{"formula": "GeSiO₄", "sg": "P2₁/c", "xc": "HSE06@PBE", "calculated band gap [eV]": 5.0}
{"formula": "ditantalum pentoxide", "sg": "Cmmm", "case": "(100)-plane biaxial strain: +1%", "xc": "PBEsol", "calculated band gap [eV]": 2.2, "experimental value": "unstrained Ta2O5 (phase not stated): band gap = 4.0 eV (approximate)"}
{"formula": "Ge₂STe", "sg": "Cm", "case": "(100)-plane biaxial strain: -0.75%", "xc": "GW (G0W0 from PBE)", "calculated band gap [eV]": 0.5}
{"formula": "MgCdCr₄Se₈", "sg": "F-43m", "case": "spin-paired calculation", "xc": "rSCAN", "calculated band gap [eV]": 0.6}
{"formula": "InWO₃", "sg": "Pm-3m", "case": "-0.75% [001] uniaxial strain", "xc": "PBEsol", "calculated band gap [eV]": 0.0}
{"formula": "Ti2Nb2VN5", "sg": "R3m", "xc": "LDA", "calculated band gap [eV]": 0.0}
{"formula": "BiSbS₃", "sg": "C2", "case": "(100)-plane biaxial strain: +3.6%", "xc": "HSE06", "calculated band gap [eV]": 1.9}
{"formula": "HfW2VO8", "sg": "P-4m2", "xc": "HSE06", "calculated band gap [eV]": 0.0}